{"compound": "surface-fluorinated monoclinic HfO2(-111) (F coverage: 18.3 atoms/nm²)", "system": "reaction Hf(C2H5)* + F* + C2H6(g) → Hf(C2H5)2* + HF(g) at a top Hf atom (originally bonded to 6 F; already out on the surface, 6.3 Å from its lattice site), with surface reconstruction, 1.31 nm² surface cell", "method": "r2SCAN+rVV10", "remark": "not checked against measurements; the surface has many rebuilt forms, and lower ones may exist; the surface is metastable, as it has a lower form", "ΔE_uptake of the ligand [eV]": 2.52}
{"compound": "C-type Sc2O3", "system": "fluorine–magnesium defect pair (F_O–Mg_Sc), global-minimum configuration found for each charge state", "method": "HSE06", "remark": "the pair may not be bound; not checked against measurements", "trace of the relaxation volume tensor for q = -2, E_F at the VBM [Å³]": 4.9, "relaxation volume ΔV_rel of the -2 charge state, Fermi energy at the conduction band edge [Å³]": 2.3, "lower bound over defect orientations of the formation energy change per unit tensile biaxial strain in the (001) plane, charge -2, Fermi level at VBM [meV/%]": -65, "(dE_f/dε_∥)_max over orientations, (001) biaxial strain, tension positive, q = -2, E_F = E_VBM [meV/%]": -58, "dE_f/dε for uniaxial stress ∥ [110] (ε > 0 in tension, q = -2, E_F = E_VBM, min. over orientations) [meV/%]": -41, "max. dE_f/dε over orientations (uniaxial stress ∥ [110], tensile ε > 0, q = -2, E_F = E_VBM) [meV/%]": -9}
{"compound": "OH-terminated m-HfO2(001) (7.6 bridging OH nm⁻²)", "system": "surface O atom (bonded to 2 Hf, and to Zr of the adsorbate; 0.5 Å below the adsorbate-free surface's top heavy atom; one of 2 alike) beside the adsorbed product of the step O-H* + ZrCp(NMe2)3 → O-Zr(C5H5)(NMe2)2* + HNMe2, θ = 0.95 nm⁻²", "method": "r2SCAN+rVV10", "remark": "the product may have lower forms", "shortest O-Hf bond distance [angstrom]": 2.08, "longest O-Hf bond distance [angstrom]": 2.15, "surface–adsorbate O–Zr bond length [angstrom]": 2.15}
{"compound": "(111) CdF2", "system": "reaction Cd* + F* + SiI4(g) → CdI* + SiFI3(g) at a top Cd atom (originally bonded to 7 F), 1.50 nm^2 surface supercell", "method": "ωB97M-V//r2SCAN+rVV10", "remark": "not checked against measurements", "ΔE_uptake of the ligand [eV]": -1.77}